PBEsol ΔSCF on r²SCAN+rVV10 geometries predicts that a surface Hf atom (bonded to H and 6 O; 0.9 Å below the adsorbate-free surface's top heavy atom; one of 2 alike) beside intact adsorbed SiH4 on bare monoclinic HfO2(-111) (coverage 0.76 per nm²) (remark: its lab check passed, but had no case like this; at best metastable, as a reacted form is lower; less sure for a transition metal in a compound) has a Hf 4f7/2 BE shift from the substrate signal of -0.11 eV.